Computed values

baddeleyite-type HfO₂, defect pair of a S dopant on an O site and an In dopant on a Hf site, C1-symmetric defect at the 4-fold O site, q = +3 | PBEsol at r2SCAN's lattice | mean distance from S to 2 O neighbours (for the defect's S) 1.618 Å